Computed values

DFT-HSE06 run on silicon atom hopping along the O-Si⁴⁺-O linkage in model A of the amorphous SiO2 network (around site 12, Si-O-Si bond angles of 123° and 154°) finished: net energy change on hopping = 1.45 eV